DFT results

Within PBEsol, Cs2FeSe2 [Ibam] is found to have a heat of formation of -0.80 eV per atom.
BaSnHf2O6 [Pmm2] was studied in vdW-DF-cx (remark: doubtful: it includes the strain energy of another functional's geometry), where its heat of formation equals -3.20 eV per atom.
Ti2Cr2C3 [R3m, No. 160] was studied in MACE-MPA-0 (machine-learned potential), where its heat of formation equals -0.42 eV per atom.
Ge4S2SeTe [R3m, No. 160] (R3m ordered phase, 30% dissimilar pairs) was studied in PBEsol (remark: doubtful: it relaxed to a cell whose proportions differ from the given one's by over 8%), where its heat of formation equals -0.21 eV per atom.
HgZn2Cd2STe4 [P1] (P1 order with 56% unlike pairs) was studied in r2SCAN, where its heat of formation equals -0.52 eV per atom.
ordered InP0.5As0.5 [P-3m1, No. 164] was studied in TPSS (remark: doubtful: it includes the strain energy of another functional's geometry), where its heat of formation equals 0.02 eV per atom.
Rb2LiScH6 [Fm-3m, No. 225] was studied in MACE-MPA-0 (machine-learned potential), where its heat of formation equals -0.32 eV per atom.
Within SevenNet-0 (machine-learned potential), CdSnP2 [Amm2, No. 38] is found to have a heat of formation of -0.07 eV per atom. In the lab, CdSnP2 (I-42d) shows a formation enthalpy of -89.8 kJ/mol.
Within r2SCAN, Sr2Ir [C2/m, No. 12] is found to have a heat of formation of -0.18 eV per atom.
UCr2 [Fd-3m, No. 227] was studied in PBEsol, where its heat of formation equals 0.24 eV per atom.
Within PBEsol, NaAg2ScCl6 [R3, No. 146] is found to have a heat of formation of -1.42 eV per atom.
IrFe5 [C2/m, No. 12] was studied in PET-OMat-S (machine-learned potential), where its heat of formation equals 0.04 eV per atom.
Within r²SCAN-L, Rh3PtAl4 [Pmmm] (remark: doubtful: it includes the strain energy of another functional's geometry) is found to have a heat of formation of -1.02 eV per atom.
Ti4Co2LiIn4 [P2/m, No. 10] was studied in PBEsol, where its heat of formation equals -0.29 eV per atom.
Within r2SCAN, Sn5Ge3Si2 [Imm2] is found to have a heat of formation of 0.11 eV per atom.
Within WC, VAu6Cu [P4/mmm, No. 123] (remark: doubtful: it includes the strain energy of another functional's geometry) is found to have a heat of formation of 0.03 eV per atom.
Y2FeMoCSi2 [Cm, No. 8] was studied in HSE06, where its heat of formation equals -0.45 eV per atom.
Mo3Co3Ru2 [Pmm2, No. 25] was studied in HSE06 (remark: doubtful), where its heat of formation equals 0.14 eV per atom.
Mg3Hg3Se4Te2 [P3m1] was studied in HSE06, where its heat of formation equals -0.77 eV per atom.
Within SCAN+rVV10, InGa3Sb2As2 [P3m1] is found to have a heat of formation of -0.16 eV per atom.
Within r2SCAN, Hg3PbTe4 [P-43m, No. 215] is found to have a heat of formation of -0.17 eV per atom.
In2AlN2P [P3m1] was studied in PET-OMAD-S (machine-learned potential), where its heat of formation equals -0.24 eV per atom.
Within LDA, ordered Mg0.125Cd0.875O [Cm, No. 8] (remark: doubtful: it includes the strain energy of another functional's geometry) is found to have a heat of formation of -1.28 eV per atom.
Ti2TaV3C4 [P-3m1, No. 164] was studied in PBEsol, where its heat of formation equals -0.53 eV per atom.